First-principles data

Compound & Symmetry & Functional & Result \\
\hline
Ni3ZnAl2 & P4/mmm & r²SCAN & calculated density 7.02 g/cm^3; energy above the lowest-energy combination of other phases -1 meV per atom; cohesion energy 4.30 eV/atom; density of states at the Fermi level 0.45 per eV per atom \\
HgZnSiO4 & I-4, #82 & r²SCAN & calculated density 6.02 g/cm^3; energy above the lowest-energy combination of other phases 55 meV per atom; cohesion energy 4.41 eV/atom \\